Crystal & Space group & System & Theory & Remark & Result \\
\hline
α-cristobalite SiO2(101) surface with 4.9 single silanol groups per nm² & - & band of the O-H stretch of hydrogen-bonded OH2 bonded to Y (one mode per cell) at the reacting site before the step Y-O-H* + HfCl4 → Y-O-HfCl3* + HCl (earlier: YCp3 binds at O-H and loses Cp as CpH, then H2O replaces the grafted group's Cp with OH, releasing CpH (twice)), 1.6 nm² cell & r2SCAN+rVV10 & such values missed their lab check in r2SCAN+rVV10; one OH had gained or lost an atom beforehand, which the equation doesn't show; noisy force constants & harmonic wavenumber 3245 cm-1; harmonic wavenumber with D in place of H 2360 cm-1 \\
V_O near the interfaces of a HfO2/SiO2 bilayer on Si(001) & - & 1.8 Å into the amorphous HfO2 from interface 3, the second interface of SiO2 with HfO2, at a site bonded to 3 Hf & TASK & one site in one model; one charge is only metastable; the same calculation in HSE06 missed its lab check & transition level above valence band of Si (+1/0) 1.08 eV \\
layered hexagonal (held flat) AlN with Zn on 8.33% of the cation sites and Hf on 8.33% of the cation sites & - & clamped to the wurtzite phase's (0001) plane at -1% biaxial strain, one quasi-random Al40Zn4Hf4N48 cell & r2SCAN+rVV10 & - & effective coordination number of Al 3.3; mean bond length of Al 1.808 Å; effective coordination number of Zn 3.2; mean bond length of Zn 1.908 Å; effective coordination number of Hf 4.1; mean bond length of Hf 1.993 Å \\
wurtzite ZnO & P63mc & interstitial N, charge 0, spin 1/2, about Cs symmetry, nucleus: O with 4 Zn at 1.95 to 1.98 Å, 2.99 Å from the atom with the most spin, mean of 2 alike & r2SCAN on HSE06 geometries & in a test radical the isotropic part was over 25% off the all-electron value & isotropic ¹⁷O hyperfine coupling a -5.61 MHz; axial ¹⁷O hyperfine coupling b (A∥ = a + 2b) -1.57 MHz \\
Si2CN4 & Aea2, orthorhombic & copper in an interstitial position & r2SCAN with HSE06 band edges & a lower state may be missing; such peaks were too low in GaN & emission peak if radiative (hole capture at charge -1) 2.35 eV \\
hexafluorobutadiene adsorbed on Si0.5Ge0.5(100), with OH on each dimer's Si and H on its Ge, on alternate sides of the row & - & coverage 0.82 per nm², intact & HSE06-D3//r2SCAN+rVV10 & not checked against measurements; one random arrangement of the alloy; at best metastable, as a reacted form is lower in r2SCAN+rVV10 & adsorption energy (negative if bound) -0.42 eV \\
H diffusion along the coincidence interface of Mo(001) with TiN(001) & - & matched at 8:9 surface cells, rotated by 45°, TiN strained by -0.7% and -0.7% & DFT (PBEsol) & the same calculation in r2SCAN missed its lab check; an idealized interface & migration barrier of the interstitial H (along [010]) 0.56 eV; migration barrier of the interstitial H (along [-100]) 0.56 eV \\
zircon-type ZrSiO4 & - & cobalt in an interstitial position & DD-RSH-CAM & a lower state may be missing; this method missed its lab check on levels & emission width at 300 K (hole capture at charge +1) 0.73 eV \\